First-principles data

* SnCdYb (P-62m): PBEsol average volume per atom 24.8 Å^3/atom
* NiPd2CoFe2Mn2 (Fmmm): MACE-MPA-0 (machine-learned potential) average volume per atom 13.1 Å^3/atom
* In2Rb2PoTe (P-1): r²SCAN average volume per atom 41.0 Å^3/atom
* RbKCl4F2 (P4/mmm): r²SCAN average volume per atom 25.7 Å^3/atom